1. BiAlTeO<sub>6</sub> (P-31c): r2SCAN+rVV10 volume per atom 12 A^3/atom
2. Nd<sub>2</sub>CoS (Cmcm): DFT (r2SCAN) volume per atom 24 A^3/atom